r2SCAN+rVV10 run on silver aluminum telluride (Ag3AlTe4) (I-42m) finished: reflectance (450 nm) = 15 %, reflectance (550 nm) = 6 %, reflectance (633 nm) = 12 %, reflectance (650 nm) = 19 %
r²SCAN run on Ca5Au3 intermetallic (I4/mcm) finished: reflectance (450 nm) = 70 %, reflectance (550 nm) = 73 %, reflectance (633 nm) = 71 %, reflectance (650 nm) = 70 %